Formula & Symmetry & System & Functional & Remark & Result \\
\hline
tetragonal Ru$_{2}$Al$_{3}$(101) surface & I4/mmm, tetragonal & 6.0 Å film & r²SCAN & - & calculated band gap 0.0 eV \\
tetragonal Fe$_{3}$Co$_{4}$Pt & I4/mmm, tetragonal & neutral Pt$_\text{Co}$ defect, 32-atom cell & HSE06 & - & density of states within about 0.4 eV of the Fermi level 0.299 states/eV per atom; spin polarisation near the Fermi level -31.21 %; net spin moment of the cell 66.22 μB; largest spin moment on one atom 3.434 μB \\
rhombohedral Mn$_{3}$GaN (manganese gallium nitride) & R$\bar{3}$m, rhombohedral & C$_\text{N}$ defect, 1 in 7 & GGA-PBEsol & doubtful: the average over energy may be far from the value at the Fermi level itself, and can even change the other way & density of states within about 0.4 eV of the Fermi level 0.778 states/eV per atom; spin polarisation near the Fermi level -16.68 % \\
orthorhombic HfMoGe(100) surface & Pnma, orthorhombic & 7.0 Å film & r²SCAN & - & mean distance to the nearest neighbour 2.586 Å; distance between the film's outermost nuclei 5.689 Å; shortest distance between two atoms 2.460 Å \\
Ba2In5Al2Ga & P-4m2 & - & r²SCAN & - & density 5.895 g/cm³; mean distance to the nearest neighbour 2.981 Å; lattice constant a 4.842 Å; lattice constant c 11.69 Å; mean distance from Al to its 4 nearest neighbours 2.776 Å; mean distance from Ga to its 4 nearest neighbours 2.790 Å \\
RhPdZnGa & F-43m & (110) surface, 8.5 Å film & HSE06 & - & work function 4.8 eV \\
hexagonal AlSe (aluminum monoselenide) & P6$_{3}$mc, hexagonal & sheet, 1 layer & BLYP+D3(BJ) & - & ionization potential 5.5 eV \\
YLi₂RbCl₆ (112̄0) surface & No. 148 & 6.5 Å thick film & HISS & - & calculated smallest direct gap 6.814 eV \\